With HSE12s+SOC, we obtain for the (100) surface of KTlSe2 (I4/mcm) (12.0 Å film) (remark: doubtful: it includes the strain energy of another functional's geometry) a γ_surf of 0.17 J/m². With HSE06, we obtain for the (110) surface plane of V₄W₃Mn (P4/mmm, tetragonal) (6.4 Å thick) (remark: doubtful: it includes the strain energy of another functional's geometry) a γ_surf of 3.46 J/m². With EAM (force field), we obtain for the (010) surface plane of FePt₃Ni₄ (Immm, orthorhombic) (5.6 Å thick) a γ_surf of 2.45 J/m². Calculations on the (110) surface plane of RuIrCuAl (P4mm, tetragonal) (6.1 Å thick) with PBEsol yield a γ_surf of 2.38 J/m². With r2SCAN+SOC, we obtain for the (100) surface plane of Pt₅Al (C2/m, monoclinic) (5.7 Å thick) (remark: doubtful: it includes the strain energy of another functional's geometry) a γ_surf of 1.71 J/m². With HSE06, we obtain for the (112̄0) surface plane of BaMg₂Ag₂Ga₂ (R3̄m, rhombohedral) (11.3 Å thick) (remark: doubtful: it includes the strain energy of another functional's geometry) a γ_surf of 0.76 J/m². With r²SCAN, we obtain for the (110) surface plane of TaO (tantalum monoxide) (Pm3̄m, cubic) (12.8 Å thick) a γ_surf of 2.93 J/m². With HSE06, we obtain for the (110) surface plane of Hf₂Pt₂AlSb (I4̄2d, tetragonal) (6.6 Å thick) (remark: doubtful: it includes the strain energy of another functional's geometry) a γ_surf of 1.95 J/m².